Relaxed structures from a DFT study of Re on Si's site at the 90° Shockley partial in Si (Fd-3m)

They can include metastable forms and reference structures, such as a clean host or a free molecule. Learned potentials proposed many of the starting structures, and made any amorphous part.

The defect in the dipole's cell (ReSi575, charge -1), relaxed in r2SCAN:
576
Lattice="18.8602 -18.9094 0.0129 21.0645 18.9094 -0.0214 0 0 15.3992" pbc="T T T"
Si 19.632 -16.153 0.028
Si 21.821 -15.354 0.024
Si 15.066 -12.997 0.025
Si 21.732 -12.998 0.016
Si 17.288 -12.203 0.022
Si 23.917 -12.173 0.011
Si 10.553 -9.862 0.024
Si 17.264 -9.836 0.016
Si 23.89 -9.835 0.004
Si 19.491 -9.051 0.012
Si 12.788 -9.047 0.004
Si 19.528 -6.689 0.011
Si 8.257 -5.884 0.015
Si 15.074 -5.891 0.006
Si 21.758 -5.9 0.006
Si 28.333 -3.672 0.003
Si 34.769 -3.602 0
Si 8.181 -3.511 0.002
Si 15.174 -3.525 0.004
Si 21.875 -3.54 0.007
Si 30.534 -2.944 0.001
Si 3.668 -2.76 0.026
Si 17.45 -2.751 0.003
Si 24.116 -2.754 0.001
Si 17.753 -0.401 0.011
Si 36.568 -0.414 0.039
Si 1.061 0.393 0.046
Si 19.997 0.399 -0.002
Si 27.115 2.648 -0.002
Si 20.277 2.749 0.006
Si 7.338 2.788 0.003
Si 13.748 2.895 0.013
Si 22.532 3.537 0.013
Si 36.208 3.545 0.014
Si 15.958 3.609 0.004
Si 16.017 5.945 0.002
Si 22.63 5.897 0.007
Si 31.62 6.649 0.018
Si 18.228 6.715 0
Si 24.879 6.664 0.018
Si 24.898 9.035 0.009
Si 18.244 9.062 0
Si 13.85 9.813 -0.006
Si 27.133 9.821 0.022
Si 20.453 9.851 -0.002
Si 13.823 12.139 0.005
Si 20.412 12.208 -0.004
Si 27.101 12.198 0.006
Si 16 12.963 -0.013
Si 22.623 12.994 -0.001
Si 22.523 15.353 -0.001
Si 18.07 16.143 -0.004
Si 3.331 -0.401 0.09
Si 34.294 0.346 0.086
Si 7.624 0.426 0.076
Si 33.992 2.719 0.05
Si 29.434 3.354 0.144
Si 29.399 5.772 0.055
Si 13.352 0.614 0.262
Si 30.637 -0.641 0.416
Si 11.137 0.616 1.255
Si 11.72 -3.422 1.808
Si 10.581 2.867 1.758
Si 18.421 -12.987 1.945
Si 25.023 -12.963 1.922
Si 13.909 -12.234 1.949
Si 20.629 -12.198 1.939
Si 13.904 -9.847 1.936
Si 20.602 -9.841 1.934
Si 27.185 -9.826 1.899
Si 16.141 -9.051 1.942
Si 29.4 -9.101 1.916
Si 9.434 -9.041 1.95
Si 22.81 -9.041 1.931
Si 29.392 -6.784 1.917
Si 16.175 -6.677 1.942
Si 22.848 -6.69 1.928
Si 9.435 -6.636 1.935
Si 31.584 -6.028 1.949
Si 18.422 -5.9 1.935
Si 25.065 -5.906 1.916
Si 11.688 -5.821 1.872
Si 25.179 -3.554 1.917
Si 18.531 -3.537 1.937
Si 27.395 -2.771 1.936
Si 33.678 -2.817 1.916
Si 14.06 -2.698 1.908
Si 20.784 -2.749 1.925
Si 32.983 -0.546 1.895
Si 21.078 -0.399 1.909
Si 23.36 0.379 1.858
Si 37.669 0.404 1.931
Si 23.658 2.73 1.918
Si 4.071 2.759 1.939
Si 16.975 2.759 1.932
Si 32.729 3.434 1.947
Si 19.204 3.548 1.93
Si 25.964 3.458 1.923
Si 6.224 3.604 1.907
Si 12.715 3.731 1.917
Si 26.014 5.842 1.926
Si 32.744 5.829 1.937
Si 19.303 5.904 1.925
Si 12.737 6.038 1.923
Si 14.95 6.747 1.926
Si 21.529 6.695 1.927
Si 8.341 6.762 1.858
Si 28.275 9.014 1.942
Si 14.948 9.077 1.93
Si 21.556 9.056 1.925
Si 23.783 9.841 1.928
Si 17.147 9.857 1.922
Si 17.101 12.202 1.92
Si 23.751 12.207 1.926
Si 19.296 12.994 1.92
Si 25.975 13.005 1.931
Si 19.189 15.345 1.914
Si 21.378 16.144 1.92
Si 21.049 18.501 1.937
Si 16.313 -16.141 1.953
Si 18.516 -15.345 1.952
Si 31.55 -3.716 1.953
Si 4.826 -3.537 1.954
Si 7.05 -2.707 1.96
Si 28.134 -0.49 1.992
Si 14.536 -0.37 2.008
Si 4.466 0.411 2.009
Si 16.756 0.404 1.958
Si 28.275 6.61 1.969
Si 6.782 -0.341 2.111
Si 30.549 2.318 2.057
Re 30.571 -0.07 2.652
Si 11.235 -0.341 3.465
Si 30.52 -2.572 3.737
Si 26.656 0.319 3.707
Si 34.241 0.378 3.748
Si 9.47 3.682 3.694
Si 26.106 -9.046 3.83
Si 26.128 -6.71 3.837
Si 12.795 -6.626 3.828
Si 28.345 -5.971 3.838
Si 21.754 -5.902 3.848
Si 28.433 -3.65 3.821
Si 34.771 -3.58 3.849
Si 21.869 -3.547 3.842
Si 24.1 -2.76 3.829
Si 10.658 -2.647 3.756
Si 24.39 -0.413 3.784
Si 36.55 -0.409 3.814
Si 20.289 2.749 3.849
Si 33.991 2.744 3.834
Si 13.691 2.784 3.823
Si 22.545 3.533 3.837
Si 15.995 5.91 3.849
Si 22.641 5.899 3.844
Si 9.452 6.006 3.76
Si 18.211 6.692 3.847
Si 24.891 6.67 3.841
Si 11.645 6.773 3.845
Si 18.234 9.044 3.842
Si 24.916 9.05 3.846
Si 11.638 9.093 3.846
Si 20.444 9.84 3.848
Si 20.404 12.197 3.844
Si 27.145 12.246 3.85
Si 16 12.982 3.847
Si 22.613 12.984 3.847
Si 22.506 15.342 3.843
Si 18.077 16.152 3.833
Si 19.642 -16.143 3.877
Si 21.83 -15.34 3.875
Si 15.07 -12.999 3.868
Si 21.738 -12.987 3.864
Si 17.292 -12.207 3.869
Si 23.932 -12.186 3.856
Si 10.552 -9.866 3.871
Si 17.268 -9.842 3.862
Si 23.904 -9.839 3.851
Si 19.492 -9.056 3.858
Si 12.78 -9.024 3.852
Si 19.529 -6.695 3.853
Si 15.058 -5.865 3.864
Si 8.32 -5.803 3.868
Si 15.134 -3.488 3.868
Si 8.306 -3.388 3.858
Si 3.644 -2.768 3.869
Si 17.429 -2.739 3.862
Si 3.317 -0.407 3.878
Si 17.738 -0.39 3.916
Si 1.08 0.404 3.857
Si 13.435 0.427 3.9
Si 20.013 0.397 3.863
Si 27.063 2.658 3.871
Si 7.295 2.891 3.858
Si 29.413 3.329 3.904
Si 36.216 3.544 3.854
Si 15.908 3.557 3.851
Si 29.388 5.763 3.902
Si 31.613 6.643 3.861
Si 13.848 9.841 3.858
Si 27.156 9.852 3.856
Si 13.818 12.171 3.87
Si 7.697 0.6 4.128
Si 29.63 -0.325 4.779
Si 9.904 0.605 5.126
Si 10.447 2.849 5.627
Si 27.202 -9.819 5.749
Si 31.517 -3.516 5.702
Si 11.71 -3.431 5.742
Si 27.314 -2.929 5.741
Si 27.507 -0.621 5.664
Si 23.35 0.396 5.733
Si 37.679 0.403 5.734
Si 8.36 6.754 5.708
Si 16.3 -16.146 5.802
Si 18.508 -15.354 5.804
Si 18.415 -12.995 5.796
Si 25.026 -12.942 5.794
Si 13.943 -12.198 5.793
Si 20.623 -12.207 5.791
Si 20.59 -9.852 5.785
Si 13.919 -9.823 5.776
Si 22.798 -9.061 5.775
Si 9.43 -9.046 5.794
Si 16.154 -9.042 5.785
Si 29.406 -9.049 5.778
Si 16.186 -6.675 5.778
Si 22.819 -6.716 5.774
Si 29.406 -6.722 5.776
Si 9.432 -6.645 5.791
Si 18.431 -5.901 5.777
Si 25.029 -5.949 5.762
Si 31.572 -5.878 5.766
Si 11.68 -5.829 5.767
Si 4.81 -3.554 5.784
Si 25.099 -3.619 5.762
Si 18.544 -3.542 5.773
Si 33.692 -2.768 5.774
Si 7.02 -2.709 5.774
Si 14.021 -2.693 5.817
Si 20.796 -2.748 5.767
Si 21.099 -0.4 5.77
Si 33.403 -0.406 5.763
Si 4.306 0.407 5.83
Si 16.602 0.409 5.84
Si 23.628 2.747 5.769
Si 4.077 2.773 5.787
Si 16.965 2.752 5.777
Si 19.202 3.54 5.77
Si 25.908 3.504 5.756
Si 32.866 3.524 5.801
Si 6.235 3.631 5.801
Si 12.662 3.582 5.751
Si 12.707 5.928 5.754
Si 19.302 5.9 5.77
Si 25.992 5.875 5.773
Si 32.786 5.895 5.784
Si 28.25 6.64 5.789
Si 14.917 6.703 5.772
Si 21.532 6.685 5.769
Si 14.932 9.046 5.775
Si 21.557 9.047 5.769
Si 28.264 9.032 5.784
Si 17.14 9.828 5.766
Si 23.784 9.828 5.771
Si 17.106 12.172 5.756
Si 23.746 12.195 5.769
Si 19.295 12.991 5.767
Si 25.968 12.99 5.772
Si 19.193 15.349 5.76
Si 21.386 16.146 5.768
Si 21.085 18.511 5.76
Si 6.518 -0.374 5.888
Si 14.276 -0.333 5.944
Si 30.639 2.709 5.904
Si 31.239 0.418 6.278
Si 9.809 -0.373 7.315
Si 10.405 -2.681 7.599
Si 26.667 0.362 7.626
Si 9.466 3.676 7.585
Si 9.445 6 7.634
Si 19.639 -16.149 7.729
Si 21.827 -15.348 7.725
Si 15.072 -12.99 7.724
Si 21.739 -12.991 7.716
Si 17.294 -12.199 7.723
Si 23.924 -12.162 7.71
Si 10.549 -9.861 7.724
Si 17.264 -9.834 7.715
Si 23.901 -9.82 7.703
Si 19.49 -9.05 7.71
Si 12.785 -9.048 7.703
Si 26.109 -9.037 7.676
Si 12.816 -6.663 7.678
Si 19.522 -6.69 7.708
Si 26.131 -6.697 7.687
Si 8.256 -5.883 7.714
Si 15.073 -5.892 7.705
Si 21.749 -5.902 7.701
Si 28.343 -5.928 7.701
Si 28.393 -3.582 7.713
Si 34.793 -3.621 7.672
Si 8.179 -3.51 7.702
Si 15.174 -3.526 7.702
Si 21.857 -3.543 7.7
Si 3.668 -2.761 7.724
Si 17.451 -2.753 7.699
Si 24.092 -2.757 7.686
Si 17.759 -0.404 7.705
Si 24.392 -0.405 7.665
Si 36.703 -0.404 7.691
Si 1.067 0.396 7.747
Si 20.004 0.397 7.682
Si 34.493 0.38 7.662
Si 20.276 2.748 7.699
Si 27.016 2.71 7.681
Si 34.014 2.72 7.733
Si 7.339 2.791 7.702
Si 13.753 2.893 7.711
Si 22.529 3.537 7.696
Si 15.964 3.606 7.7
Si 36.225 3.555 7.72
Si 29.357 5.837 7.728
Si 16.021 5.942 7.695
Si 22.629 5.897 7.699
Si 31.609 6.647 7.709
Si 11.65 6.744 7.671
Si 18.233 6.713 7.697
Si 24.876 6.666 7.702
Si 24.897 9.036 7.702
Si 11.645 9.068 7.67
Si 18.247 9.062 7.694
Si 20.457 9.848 7.695
Si 27.132 9.821 7.711
Si 13.838 9.865 7.682
Si 13.801 12.213 7.68
Si 20.414 12.205 7.692
Si 27.1 12.199 7.702
Si 16.01 12.955 7.674
Si 22.625 12.991 7.696
Si 22.522 15.352 7.695
Si 18.09 16.141 7.687
Si 30.603 -2.826 7.763
Si 3.334 -0.401 7.79
Si 7.621 0.427 7.778
Si 29.331 3.445 7.753
Si 13.36 0.611 7.962
Si 31.137 -0.613 8.412
Si 11.142 0.615 8.952
Si 33.325 -0.603 9.43
Si 11.722 -3.421 9.508
Si 10.584 2.867 9.455
Si 18.421 -12.988 9.645
Si 25.023 -12.964 9.621
Si 13.895 -12.252 9.647
Si 20.629 -12.199 9.639
Si 13.893 -9.86 9.635
Si 20.598 -9.843 9.632
Si 27.187 -9.825 9.596
Si 16.133 -9.06 9.642
Si 29.405 -9.102 9.608
Si 9.431 -9.037 9.65
Si 22.805 -9.044 9.629
Si 29.398 -6.784 9.607
Si 16.168 -6.684 9.642
Si 22.833 -6.694 9.625
Si 9.434 -6.633 9.635
Si 18.415 -5.906 9.635
Si 25.048 -5.914 9.612
Si 11.688 -5.82 9.572
Si 25.135 -3.562 9.615
Si 18.522 -3.541 9.637
Si 33.742 -2.898 9.623
Si 20.773 -2.752 9.625
Si 27.349 -2.793 9.637
Si 14.064 -2.697 9.608
Si 21.036 -0.398 9.625
Si 27.578 -0.434 9.604
Si 23.292 0.396 9.591
Si 37.685 0.403 9.646
Si 23.622 2.743 9.624
Si 4.071 2.758 9.64
Si 16.982 2.757 9.63
Si 32.729 3.389 9.647
Si 19.211 3.545 9.632
Si 25.914 3.497 9.631
Si 6.224 3.603 9.607
Si 12.719 3.73 9.614
Si 32.718 5.805 9.633
Si 19.307 5.903 9.625
Si 25.99 5.872 9.631
Si 12.74 6.037 9.617
Si 21.535 6.691 9.629
Si 8.342 6.762 9.555
Si 14.951 6.75 9.611
Si 28.266 9.034 9.643
Si 14.948 9.082 9.604
Si 21.558 9.053 9.626
Si 23.785 9.836 9.629
Si 17.15 9.854 9.618
Si 17.106 12.197 9.615
Si 23.75 12.204 9.627
Si 19.3 12.991 9.618
Si 25.975 13.001 9.631
Si 19.195 15.343 9.614
Si 21.383 16.142 9.621
Si 21.059 18.501 9.645
Si 16.319 -16.143 9.657
Si 18.521 -15.346 9.655
Si 31.59 -6.017 9.671
Si 31.569 -3.697 9.692
Si 4.823 -3.54 9.654
Si 7.048 -2.708 9.66
Si 14.546 -0.37 9.709
Si 4.456 0.409 9.716
Si 16.771 0.402 9.66
Si 30.375 2.658 9.734
Si 28.25 6.639 9.666
Si 6.776 -0.342 9.813
Si 29.764 0.358 9.99
Si 11.238 -0.34 11.163
Si 9.47 3.677 11.391
Si 23.887 -9.858 11.55
Si 26.086 -9.079 11.528
Si 26.087 -6.752 11.535
Si 12.794 -6.628 11.528
Si 28.302 -6.055 11.528
Si 21.745 -5.906 11.549
Si 28.32 -3.75 11.535
Si 21.85 -3.55 11.546
Si 24.074 -2.761 11.539
Si 10.658 -2.646 11.455
Si 24.301 -0.406 11.536
Si 36.536 -0.416 11.522
Si 34.224 0.335 11.457
Si 26.517 0.365 11.513
Si 13.692 2.785 11.522
Si 36.202 3.531 11.55
Si 15.91 3.558 11.547
Si 15.996 5.912 11.54
Si 9.451 6.001 11.456
Si 18.213 6.693 11.547
Si 11.645 6.764 11.539
Si 18.234 9.045 11.543
Si 11.64 9.081 11.538
Si 13.858 9.804 11.546
Si 20.444 9.839 11.549
Si 20.403 12.197 11.547
Si 22.612 12.983 11.55
Si 22.504 15.341 11.548
Si 18.091 16.147 11.541
Si 19.638 -16.15 11.581
Si 21.825 -15.348 11.576
Si 15.061 -13.011 11.568
Si 21.73 -12.997 11.565
Si 17.285 -12.215 11.567
Si 23.923 -12.201 11.555
Si 10.548 -9.868 11.57
Si 17.262 -9.849 11.562
Si 19.487 -9.061 11.557
Si 12.777 -9.028 11.553
Si 19.522 -6.7 11.554
Si 15.058 -5.866 11.566
Si 8.32 -5.803 11.569
Si 34.8 -3.61 11.579
Si 15.134 -3.489 11.57
Si 8.306 -3.387 11.557
Si 30.456 -2.889 11.621
Si 3.642 -2.77 11.571
Si 17.431 -2.739 11.567
Si 3.304 -0.41 11.589
Si 17.741 -0.39 11.631
Si 1.06 0.396 11.581
Si 13.439 0.428 11.598
Si 20.018 0.397 11.596
Si 20.289 2.749 11.561
Si 26.991 2.696 11.587
Si 33.977 2.706 11.55
Si 7.295 2.888 11.557
Si 22.544 3.534 11.562
Si 29.355 5.83 11.619
Si 22.64 5.9 11.556
Si 31.609 6.638 11.566
Si 24.889 6.673 11.564
Si 24.914 9.052 11.555
Si 27.155 9.85 11.569
Si 13.84 12.122 11.558
Si 27.144 12.246 11.555
Si 16.012 12.957 11.553
Si 29.319 3.439 11.678
Si 7.697 0.597 11.827
Si 29.867 -0.651 12.133
Si 9.905 0.604 12.824
Si 27.713 -0.634 13.245
Si 10.447 2.848 13.326
Si 27.19 -9.841 13.447
Si 11.71 -3.431 13.441
Si 27.293 -2.921 13.446
Si 12.661 3.582 13.449
Si 8.355 6.737 13.406
Si 16.284 -16.157 13.504
Si 18.495 -15.363 13.502
Si 18.406 -13.002 13.496
Si 25.02 -12.952 13.493
Si 13.937 -12.206 13.492
Si 20.616 -12.213 13.49
Si 20.584 -9.857 13.485
Si 13.916 -9.829 13.476
Si 22.792 -9.067 13.475
Si 29.398 -9.085 13.473
Si 9.431 -9.047 13.498
Si 16.152 -9.046 13.485
Si 29.39 -6.769 13.471
Si 16.186 -6.677 13.48
Si 22.814 -6.72 13.474
Si 9.432 -6.645 13.49
Si 25.023 -5.954 13.461
Si 31.597 -6.036 13.484
Si 18.432 -5.902 13.481
Si 11.681 -5.829 13.466
Si 31.564 -3.722 13.478
Si 4.81 -3.554 13.486
Si 25.085 -3.618 13.463
Si 18.544 -3.542 13.48
Si 33.674 -2.798 13.48
Si 7.02 -2.71 13.475
Si 14.021 -2.692 13.518
Si 20.798 -2.748 13.481
Si 21.116 -0.401 13.512
Si 33.35 -0.44 13.495
Si 4.306 0.403 13.532
Si 16.596 0.413 13.546
Si 23.381 0.388 13.522
Si 37.606 0.383 13.479
Si 23.637 2.742 13.497
Si 4.074 2.768 13.488
Si 16.961 2.757 13.48
Si 19.199 3.542 13.478
Si 25.919 3.497 13.522
Si 32.85 3.506 13.504
Si 6.233 3.623 13.5
Si 12.705 5.927 13.453
Si 19.3 5.902 13.474
Si 25.995 5.87 13.499
Si 32.781 5.881 13.489
Si 28.253 6.635 13.543
Si 14.92 6.69 13.469
Si 21.53 6.687 13.478
Si 14.939 9.026 13.472
Si 21.554 9.049 13.474
Si 28.266 9.03 13.502
Si 17.14 9.825 13.471
Si 23.782 9.83 13.479
Si 17.106 12.17 13.473
Si 23.745 12.196 13.473
Si 19.293 12.993 13.472
Si 25.967 12.99 13.476
Si 19.193 15.352 13.474
Si 21.383 16.146 13.476
Si 21.039 18.505 13.484
Si 6.518 -0.376 13.588
Si 14.272 -0.33 13.646
Si 30.618 2.698 13.58
Si 31.136 0.376 13.752
Si 9.81 -0.374 15.012
Si 10.406 -2.681 15.298
Si 9.465 3.672 15.285
Si 9.441 5.995 15.336
Si 26.095 -9.063 15.374
Si 12.817 -6.662 15.377
Si 26.107 -6.731 15.385
Si 28.317 -5.994 15.394
Si 24.585 -0.427 15.388
Si 26.995 0.269 15.382
Si 11.646 6.738 15.374
Si 11.641 9.06 15.377
